SnSiGe2 in #8; DFT-PBEsol (remark: doubtful: it includes the strain energy of another functional's geometry); E_rel (reference: Cm ordering, 61% unlike pairs) 21.77 meV per atom